Calculated properties

Crystal	Space group	Theory	Shear modulus [GPa]	Young's modulus [GPa]
Y4NiS3	P2/c	r2SCAN meta-GGA	47	119